Calculated properties

- ordered MnSe0.75S0.25 in Pmm2, no. 25: r2SCAN+rVV10 highest magnetic moment on any atom 4.28 μ_B, magnetisation μ_0M 0.00 T, energetic preference for ferromagnetism over the lowest-lying alternative ordering -201 meV per magnetic atom
- tetragonal PbTiO3 in P4mm: r²SCAN net spin moment 0.00 μB/atom
- BaZnF4 in I41/a: r²SCAN calculated energy band gap 5.89 eV
- TaNbTe2I2 in Cm, no. 8, gap: G0W0, wavelength: 1064, thickness: 500: r2SCAN+rVV10 with independent particles and G0W0's gap, at long wavelengths zero-frequency IPA refractive index n(0) 3.63, IPA birefringence Δn(0) in the static limit 0.178
- Ba2Ru2Ge in Immm, no. 71, wavelength: 633, thickness: 10: GGA-PBEsol lowest principal plasma energy 1.54 eV, plasma frequency anisotropy ω_p,mid/ω_p,max along the principal axes 0.89, R at 633 nm 56 %, plasmonic FOM (−Re ε/Im ε) at 633 nm 0.11, L* value 79, red–green coordinate a* 2
- Li2Si3B2O10 in I-42d, no. 122: r²SCAN formation enthalpy -2.75 eV/atom
- MoSi2-type TaNi2: r²SCAN formation enthalpy -0.32 eV/atom
- LiRhSeS in P-3m1, no. 164: r2SCANh calculated smallest direct gap 1.81 eV, crystal density 5.46 g/cm^3